{"formula": "calcium cadmium oxide (Ca3CdO4)", "sg": "P4/mmm", "case": "(110) slab, film thickness 7.1 Å", "xc": "DFT (PBE)", "calculated band gap Eg [eV]": 2.05}
{"formula": "Au-Cu-Sn compound Au3CuSn4", "sg": "P-3m1", "xc": "r2SCAN meta-GGA", "DOS within ~0.4 eV of EF [states/eV per atom]": 0.308}
{"formula": "Ca2NCl(11-20)", "sg": "P-3m1", "case": "film thickness 3.6 Å", "xc": "DFT (PBE)", "ionization energy [eV]": 2.72}
{"formula": "indium gallium nitride (InGaN2)", "sg": "Pmn2_1", "xc": "DFT (PBE)", "volume per atom [A^3/atom]": 13.8}
{"formula": "indium scandium aluminum nitride (InScAl2N4)", "sg": "Pm", "xc": "DFT (PBE)", "cell parameter a [Å]": 5.446, "b-axis lattice constant [Å]": 3.323, "c-axis length [Å]": 5.707, "ρ_calc [g/cc]": 4.337, "average nearest-neighbor distance [Å]": 1.957, "average nearest-neighbor distance around Sc (CN = 4) [Å]": 2.076}
{"formula": "La-Au compound LaAu2", "sg": "Imma", "case": "neutral La vacancy, 24-atom cell, La-rich growth conditions", "xc": "SCAN", "remark": "doubtful: it includes the strain energy of another functional's geometry", "E_f [eV]": 3.90}
{"formula": "Mg2AsI", "sg": "R3m", "xc": "PET-OMat-S (machine-learned potential)", "volume per atom [A^3/atom]": 33.1}
{"formula": "W2CSi(11-20)", "sg": "P-6m2", "case": "film thickness 10.4 Å", "xc": "DFT (PBE)", "remark": "doubtful: it includes the strain energy of another functional's geometry", "E_surf [J m⁻²]": 2.59}
{"formula": "scandium indium nitride (Sc3InN4)", "sg": "C2/m", "case": "(010) slab, film thickness 4.8 Å", "xc": "DFT (PBEsol)", "E_surf [J m⁻²]": 2.78}
{"formula": "Cd4TeSe3", "sg": "P-43m", "xc": "PBE+D3(BJ)", "remark": "doubtful: it includes the strain energy of another functional's geometry", "ΔE_mix vs. F-43m CdTe and F-43m CdSe [meV/atom]": 9.743}
{"formula": "barium zinc arsenide (Ba3Zn2As4)", "sg": "C2/m", "xc": "optB86b-vdW", "remark": "doubtful: it includes the strain energy of another functional's geometry", "formation energy from the elements [eV/atom]": -0.88}
{"formula": "SiC", "sg": "P6_3mc", "case": "B at the C position (site 1 of 2), 25% B doping, +4.5% biaxial strain in the (0001) plane", "xc": "DFT (PBE)", "cell parameter a [Å]": 3.233, "c-axis length [Å]": 10.44, "average distance from the impurity site to the 4 nearest atoms [Å]": 2.047, "ΔV_atom/V_atom [%]": 3.829}
{"formula": "silver copper indium telluride (AgCuIn2Te4)", "sg": "I-4", "case": "Pb at the In position (site 1 of 2), 1 of 8 replaced", "xc": "TPSS", "remark": "doubtful", "cell spin magnetic moment [μB]": 0.498, "largest atomic spin magnetic moment [μB]": 0.045}
{"formula": "L12 TaCo3", "sg": "Pm-3m", "xc": "DFT (PBE)", "remark": "doubtful: it includes the strain energy of another functional's geometry", "formation energy from the elements [eV/atom]": -0.18}
{"formula": "CsTaTe3", "sg": "P63/mmc", "case": "(10-10) surface, 13.8 Å film", "xc": "r2SCAN meta-GGA", "electron work function [eV]": 3.85}
{"formula": "GeSi5N8", "sg": "Pm", "case": "neutral N interstitial, 42 atoms per supercell", "xc": "DFT (PBEsol)", "cell spin magnetic moment [μB]": 1, "largest atomic spin magnetic moment [μB]": 0.290}